Calculated properties

At the r2SCAN+U level, Sr8MgMn6O20 [P1] shows a ΔE_f of -2.6 eV per atom.